| Formula | Space group | lab value | Functional | Compression modulus [GPa] |
|---|---|---|---|---|
| CsLuSeTe | R3m, rhombohedral | - | PET-OMat-S (machine-learned potential) | 31 |
| intermetallic NbV₂In₃ | C2/m, monoclinic | - | DFT-PBEsol | 136 |
| intermetallic MgGaAl | I4mm, tetragonal | - | HSE12s | 57 |
| iron tin silicide Fe₂Sn₃Si | I4mm, tetragonal | - | DFT-PBEsol | 108 |
| beta-lanthanum | - | bulk modulus = 24.8 GPa (fcc) | PET-OMAD-S (machine-learned potential) | 28 |
| MgPt2Zn2Ga2 | R-3m | - | DFT-PBEsol | 126 |
| intermetallic ReNi₅ | P6̄2m, hexagonal | - | DFT-PBEsol | 269 |
| InGaSeTe | P3m1, trigonal | - | rVV10 | 27 |
| hafnium zirconium titanium telluride HfZrTiTe₆ | P312, trigonal | - | rVV10 | 31 |
| intermetallic Ta₃Co | P4/mmm, tetragonal | - | EAM (force field) | 161 |
| Mg₂TiGeSe₆ | R3, rhombohedral | - | PET-OMAD-S (machine-learned potential) | 61 |
| TlIn₄Cl₂Br₃ | C2/m, monoclinic | - | PET-MAD-S 1.6 (machine-learned potential) | 18 |
| MgZn₂SSe₂ | I4̄m2, tetragonal | - | BEEF-vdW | 54 |
| zirconium titanium silicide Zr₃TiSi₄ | Pm, monoclinic | - | DFT-PBEsol | 152 |
| LaYSeTe | R3m | - | DFT-PBEsol | 71 |
| tantalum tungsten nitride Ta₃W₅N₈ | C2/m, monoclinic | - | DFT-PBEsol | 390 |
| intermetallic Ba₅In | P4/mmm, tetragonal | - | DFT-PBEsol | 10 |
| NbNi2Si2 | I4/mmm | - | DFT-HSE06 | 212 |
| Ba₄SbBr₅ | Immm, orthorhombic | - | PET-OMat-S+D3(BJ) (machine-learned potential) | 22 |
| Mo3Ta2NbC6 | P-3m1 | - | PET-OMAD-S (machine-learned potential) | 316 |
| Pb₂ZnO₂I₂ | C2/m, monoclinic | - | rVV10 | 37 |
| Cs₂Sb₂SeTe₃ | P1, triclinic | - | DFT-PBEsol | 8 |
| NbWAu8 | Cmmm | - | PET-MAD-S 1.6 (machine-learned potential) | 132 |
| intermetallic Ba₂GaAl | R3m, rhombohedral | - | DFT (LDA) | 24 |
| strontium barium sulfide SrBa₃S₄ | P4/mmm, tetragonal | - | DFT-PBEsol | 48 |
| H₂AlCl₅ | P1, triclinic | - | DFT (LDA) | 12 |
| Na2In3Br5 | C2/m | - | MACE-MPA-0 (machine-learned potential) | 15 |
| KMgBiCl6 | P312 | - | PET-MAD-S 1.6 (machine-learned potential) | 17 |
| magnesium molybdenum aluminum carbide MgMo₄AlC₂ | P6̄m2, hexagonal | - | MACE-MPA-0 (machine-learned potential) | 148 |
| Nb3W2Mo2 | R-3m | - | PET-OMAD-S (machine-learned potential) | 221 |
| SrAc2S2H4 | I4/mmm | - | DFT-PBEsol | 62 |
| BaSr2CaSe3S | Pm | - | DFT-PBEsol | 47 |